Computed values

In the lab, LaCu2Ge2 (I4/mmm) shows a = 4.265, c = 10.17 Å (CeAl2Ga2 type).
Task: estimate the r2SCAN meta-GGA result for tetragonal LaCu$_{2}$Ge$_{2}$ (I4/mmm, no. 139).
Answer: lattice constant a 4.222 Å and c-axis lattice parameter 10.14 Å